When Mg$_{2}$Pd$_{4}$AuBi [No. 166] is calculated with DFT-r2SCAN, the enthalpy of formation is -0.47 eV/atom.